Compound & Symmetry & Case & Functional & Remark & Result \\
\hline
rutile SnO2 & P42/mnm & Cu migration by the interstitial mechanism, path: the lowest for long-range travel along one line, charge +2 & PBEsol & the supercell may bias an open shell's anisotropy; not checked against measurements & lowest eigenvalue of the saddle-point elastic dipole tensor relative to the orientation-averaged ground state (positive for lattice expansion) 0.1 eV; intermediate principal value of the saddle-point elastic dipole tensor relative to the orientation-averaged ground state (positive = expansive) 0.9 eV; ΔP$_{max}$, largest principal elastic dipole of the transition state after subtracting the orientation-averaged ground-state dipole (positive for dilatation of the crystal) 0.9 eV \\
Li and Ti co-doped wurtzite AlN (4.17% and 8.33% of cation sites, respectively) & - & no applied stress, one SQS realization with cell contents Al$_{42}$Ti$_{4}$Li$_{2}$N$_{48}$ & r2SCAN+rVV10 & - & V/N$_{cation}$ 21.08 Å^3; c/a lattice parameter ratio 1.590; mean internal coordinate u 0.3832 \\
clean Si(001)-(2×1) & - & reaction AsH3(g) → AsH2* + H* (dissociative adsorption; AsH2 goes to the Si atom and H to the C atom) at the two atoms of one dimer (bare Si and bare C), 2.36 nm² supercell & RPBE//r2SCAN+rVV10 & not checked against measurements & reactant adsorption energy (negative if bound) -0.19 eV; energy of reaction, from isolated reactants to product -2.02 eV \\
gas-phase reaction AlCl(OiPr)2 → Al(OiPr)2 + Cl & - & - & ωB97M-V//PBE0-D3(BJ) & not checked against measurements & reaction enthalpy for bond cleavage at 298 K 510.6 kJ/mol; free energy change ΔG for the reaction at 298 K, 1 bar 467 kJ/mol; free energy change ΔG for the reaction at 500 K, 1 bar 437 kJ/mol; free energy change ΔG for the reaction at 700 K, 1 bar 407 kJ/mol \\
bare tungsten(110) & - & AlCl3 adsorbed on a full inhibitor layer of butanethiol (bound by BuSH → C4H9* + S* + ½ H2; 2.7 per nm²), less one molecule per cell,, surface cell area 1.48 nm² & transition-state theory on rev-vdW-DF2//r2SCAN+rVV10 & not checked against measurements; with estimated vibrations & activation energy for molecular desorption from the Arrhenius equation at 250 °C 2.23 eV; log10 k$_{des}$ (k$_{des}$ in s⁻¹) for desorption of the intact molecule at 150 °C -9.9; log10 k$_{des}$ (k$_{des}$ in s⁻¹) for desorption of the intact molecule at 250 °C -4.8; log10 k$_{des}$ (k$_{des}$ in s⁻¹) for desorption of the intact molecule at 350 °C -1.3 \\
SiO$_{2}$-covered Si$_{3}$N$_{4}$ & - & O atom (bonded to 2 Si at 1.65 to 1.67 Å with an angle of 140°; 2.4 Å from the defect's centre; 2.7 Å into the amorphous SiO2 from the interface) at an O vacancy (charge 0; 4.0 Å into the amorphous SiO2 from the interface) in a stack & HSE06 ΔSCF & atoms' shifts narrowly missed their lab check; one small model of the interface & O 1s chemical shift from the average binding energy in the bulk-like region of the amorphous SiO$_{2}$ in the absence of the defect -0.22 eV \\
wurtzite gallium mononitride & - & complex formed by an aluminum-for-gallium substitution and the nitrogen self-interstitial, charge +1, spin 1, about Cs symmetry, nucleus: Ga with 4 N at 1.96 Å, 2.92 Å from the atom with the most spin & r2SCAN on HSE06 geometries & the isotropic part lacks core polarization; in a test radical the isotropic part was over 25% off the all-electron value & isotropic hf interaction constant a of ⁶⁹Ga -7.97 MHz; axial hyperfine coupling constant b of ⁶⁹Ga (with A∥ = a + 2b) 0.62 MHz \\
GaAs (gallium monoarsenide) & F$\bar{4}$3m & V_As at the (111) ISF, charge state +1, relative to its bulk site on the lower-energy side of the polar fault & PBEsol on rescaled r2SCAN geometries (VASP) & not checked against measurements; uncertain by about 0.005 eV from the potential step across the fault & site energy E$_{site}$ in hexagonal (ABA) stacking at a distance of 0.4 Å from the central plane of the fault in the anion-face direction -0.095 eV; relative energy of the site with local hexagonal stacking 2.9 Å from the fault midplane on the cation-face side 0.002 eV \\
α-quartz germanium(IV) oxide & - & fluorine-for-oxygen substitution, atoms exchanged with reservoirs of the pure elements & r2SCAN with HSE06 band edges & not checked against measurements & defect formation energy at mid-gap -0.56 eV; favored charge state for the Fermi level at the gap center 1 e \\
gaseous InMe2(NHiPr) & - & - & PBE0-D3(BJ) & - & molecular dipole moment 0.60 D; HOMO energy, E$_{HOMO}$ -6.03 eV; theoretical ΔE$_{HOMO}$-LUMO 5.49 eV; E$_{ZPE}$ 473.7 kJ/mol; S⦵(298 K) 462 J/(mol K); ω of the strongest IR band (harmonic) 1197 cm^-1 \\
an isolated pair of neutral S and Hf atoms & - & lowest electronic state found, spin-unrestricted & scalar-relativistic r2SCAN & spin-contaminated, so the true ground state's may differ & N$_{α}$ − N$_{β}$ at R = 1.1 Å 0.00; N$_{α}$ − N$_{β}$ at R = 1.3 Å 2; N$_{α}$ − N$_{β}$ at R = 1.4 Å 0.00; N$_{α}$ − N$_{β}$ at R = 1.5 Å 0.00; N$_{α}$ − N$_{β}$ at R = 1.6 Å 0.00; N$_{α}$ − N$_{β}$ at R = 1.8 Å 0.00 \\
gas-phase dissociation InMe2(GeH3) → InMe2 + GeH3 & - & - & r2SCAN-D4//ωB97X-D3(BJ) & not checked against measurements & bond strength (BDE, 0 K) 2.47 eV \\
V_O plus 2 N replacing 2 neighboring O, near the a-HfO$_{2}$/a-InGa$_{3}$Zn$_{2}$O$_{8}$ heterointerface & - & 0.2 Å into the a-HfO$_{2}$ from interface 1 & HSE06 & one site in one model; the defect moves or rebonds away from this site & total spin moment in charge state +3 1 μ_B; maximum Hirshfeld spin moment on a single atom (N), charge state +3 0.59 μ_B \\
the reaction CH3CH(CH3)NC(CH3)NC(CH2)CH3* + O* → CH3CH(CH2)NC(CH3)NC(CH2)CH3* + OH* on Cu(111) & - & - & optB88-vdW//rev-vdW-DF2 & the same calculation in rev-vdW-DF2 missed its lab check & activation energy relative to the separately adsorbed reactants 1.19 eV \\
a-InGaZnO$_{4}$ & - & O atom (neighbours Ga at 1.90 Å (which has 4 O), Ga at 1.90 Å (4 O), Zn at 2.09 Å (4 O), Zn at 2.20 Å (5 O); 2.72 Å from the defect) at an O vacancy (charge +2; the missing O was bonded to 1 Ga and 3 Zn; nearest metals Zn at 2.1 Å, Zn at 2.6 Å, Zn at 2.7 Å, Ga at 2.9 Å and In at 3.5 Å) & r2SCAN & such values missed their lab check; a learned potential made the glass & ¹⁷O QCC (C_Q) 3.79 MHz; EFG tensor asymmetry 0.18 \\
BN & F-43m & Cu migration by the interstitial mechanism, path: the lowest for long-range travel, charge +1 & r2SCAN & not checked against measurements & migration energy E$_{m}$ at ΔV/V$_{0}$ = -1.5% (hydrostatic) 0.454 eV; migration energy E$_{m}$ at ΔV/V$_{0}$ = +1.5% (hydrostatic) 0.545 eV; lowest migration barrier over all orientations under -2% biaxial strain in the (001) plane 0.414 eV; lowest migration barrier over all orientations under +2% biaxial strain in the (001) plane 0.601 eV; E$_{m}$ under [110] uniaxial stress at -1% strain (most favourable orientation) 0.442 eV; E$_{m}$ under [110] uniaxial stress at +1% strain (most favourable orientation) 0.494 eV \\